DFT-r2SCAN gives the Ba-Ca-Ag-In compound BaCa₂Ag₂In₂ [No. 166] a reflectance trough wavelength of 440 nm and a R at the reflectance dip of 35 %. DFT-r2SCAN gives SrNiZrS3 [Cmcm] a reflectance trough wavelength of 390 nm and a R at the reflectance dip of 23 %. DFT-r2SCAN predicts that the Ta-Re-Tc compound Ta₆ReTc [No. 139] has a reflectance trough wavelength of 500 nm and a R at the reflectance dip of 49 %. DFT-r2SCAN predicts that the La-Ni-Sn compound La₂NiSn₃ [No. 8] has a reflectance trough wavelength of 450 nm and a R at the reflectance dip of 48 %. DFT-r2SCAN gives Nb12In3Al [Pmmm] a reflectance trough wavelength of 490 nm and a R at the reflectance dip of 53 %. DFT-r2SCAN gives MnCu2Zn [Fm-3m] a reflectance trough wavelength of 440 nm and a R at the reflectance dip of 31 %. DFT-r2SCAN gives LaZnSn [P-6m2] a reflectance trough wavelength of 620 nm and a R at the reflectance dip of 40 %. DFT-r2SCAN predicts that strontium silver indium germanide (Sr₂Ag₃InGe₄) [No. 115] has a reflectance trough wavelength of 630 nm and a R at the reflectance dip of 45 %. DFT-r2SCAN gives Fe₂Co₂Ni₂GaAl [No. 115] a reflectance trough wavelength of 540 nm and a R at the reflectance dip of 46 %. DFT-r2SCAN predicts that Y₄P₂SeS [No. 10] has a reflectance trough wavelength of 630 nm and a R at the reflectance dip of 5 %. DFT-r2SCAN gives calcium nickel arsenide (CaNi₂As₂) [No. 129] a reflectance trough wavelength of 450 nm and a R at the reflectance dip of 29 %. r²SCAN+rVV10 gives zirconium tantalum selenide (ZrTaSe₄) [No. 10] a reflectance trough wavelength of 400 nm and a R at the reflectance dip of 20 %. DFT-r2SCAN predicts that Mo3Cr [Cmmm] has a reflectance trough wavelength of 430 nm and a R at the reflectance dip of 58 %. DFT-r2SCAN predicts that barium plutonium nitride (BaPuN₂) [No. 194] has a reflectance trough wavelength of 550 nm and a R at the reflectance dip of 26 %. DFT-r2SCAN predicts that the Hf-Pd-Cu compound HfPd₆Cu [No. 123] has a reflectance trough wavelength of 690 nm and a R at the reflectance dip of 47 %. DFT-r2SCAN predicts that the Zr-Ti-Co-Ir compound ZrTiCoIr [No. 216] has a reflectance trough wavelength of 670 nm and a R at the reflectance dip of 42 %. DFT-r2SCAN gives LiMgAuSn [F-43m] a reflectance trough wavelength of 740 nm and a R at the reflectance dip of 51 %. DFT-r2SCAN predicts that the Ta-Mo-Co compound TaMoCo₄ [No. 216] has a reflectance trough wavelength of 480 nm and a R at the reflectance dip of 56 %. DFT-r2SCAN gives the Ni-Ga-Al compound Ni₄GaAl₃ [No. 123] a reflectance trough wavelength of 610 nm and a R at the reflectance dip of 31 %. DFT-r2SCAN predicts that the Zn-Ga-Al compound Zn₃GaAl₁₂ [No. 123] has a reflectance trough wavelength of 720 nm and a R at the reflectance dip of 77 %. DFT-r2SCAN predicts that CaTaVIr2 [I-4m2] has a reflectance trough wavelength of 390 nm and a R at the reflectance dip of 36 %. DFT-r2SCAN gives Eu2ZnGa [Fm-3m] a reflectance trough wavelength of 680 nm and a R at the reflectance dip of 50 %. DFT-r2SCAN predicts that La₂Pd₂SbP [No. 187] has a reflectance trough wavelength of 460 nm and a R at the reflectance dip of 38 %. DFT-r2SCAN gives yttrium rhodium silicide (YRhSi) [No. 62] a reflectance trough wavelength of 650 nm and a R at the reflectance dip of 42 %. DFT-r2SCAN predicts that the Mg-Pt-Sn compound Mg₃Pt₄Sn [No. 139] has a reflectance trough wavelength of 470 nm and a R at the reflectance dip of 51 %. DFT-r2SCAN gives LiPtIn2 [Fm-3m] a reflectance trough wavelength of 620 nm and a R at the reflectance dip of 37 %. DFT-r2SCAN predicts that the Zr-Fe-Co compound Zr₂FeCo₃ [No. 166] has a reflectance trough wavelength of 410 nm and a R at the reflectance dip of 57 %. DFT-r2SCAN gives the Mg-Pd-Au compound Mg₈PdAu₂ [No. 71] a reflectance trough wavelength of 590 nm and a R at the reflectance dip of 58 %. DFT-r2SCAN predicts that Y3PdZn8 [R3m] has a reflectance trough wavelength of 440 nm and a R at the reflectance dip of 47 %. DFT-r2SCAN predicts that nickel rhodium arsenide (NiRhAs) [No. 129] has a reflectance trough wavelength of 510 nm and a R at the reflectance dip of 49 %. DFT-r2SCAN gives the Ba-La-Ag compound BaLa₅Ag₆ [No. 65] a reflectance trough wavelength of 630 nm and a R at the reflectance dip of 48 %. r²SCAN+U gives strontium zinc iron oxide (Sr₄ZnFe₃O₁₂) [No. 229] a reflectance trough wavelength of 600 nm and a R at the reflectance dip of 22 %.